1. gallium nitride, pair made of substitutional boron on the gallium site and a gallium-site vacancy, C1 geometry, q = -2: DFT-r2SCAN (remark: the defect has a further local mode, which wasn't calculated) interatomic distance d_B–N from the defect B, averaged over 2 adjacent N atoms 1.618 Å, net μ_spin 1 μB